First-principles data

[harmonic transition-state theory on r2SCAN+rVV10//rev-vdW-DF2] reaction Ru(PhEt)(chd)* → Ru(PhEt)* + chd* on Ru(0001) precovered with 5.0 O per nm², 1.59 nm² cell, PhEt: ethylbenzene, chd: 1,3-cyclohexadiene (remark: the same calculation in rev-vdW-DF2 missed its lab check on clean surfaces' barriers; DFT didn't follow the whole path; may be too fast, as any rise to the separated fragments isn't counted): lg(k_fwd/s⁻¹) at 200 °C = -27.1, lg(k_fwd/s⁻¹) at 300 °C = -19.9, lg(k_fwd/s⁻¹) at 400 °C = -14.8, decadic logarithm of the reactive sticking coefficient at 300 °C in the absence of blocking by the layer = -18.8
[harmonic transition-state theory on r2SCAN+rVV10//rev-vdW-DF2] the reaction CH3C(CH)N* + O* → CH2C(CH)N* + OH* on Mo(111) (remark: the same calculation in rev-vdW-DF2 missed its lab check on barriers): log10 of the forward rate constant in s⁻¹ at 200 °C, per site at unit coverages = 1.5, log10 of the forward rate constant in s⁻¹ at 300 °C, per site at unit coverages = 3.4, log10 of the forward rate constant in s⁻¹ at 400 °C, per site at unit coverages = 4.7, log10(k_rev/s⁻¹) at 300 °C, per site at unit coverages = 8.3